Computed values

## cesium potassium phosphide (CsK2P) (Fm-3m)
HSE06 hybrid DFT results
calculated band gap: 1.91 eV